{"compound": "Cr5Ir", "space_group": "Cmmm", "method": "r²SCAN", "total magnetic moment per atom [μB per atom]": 0.51}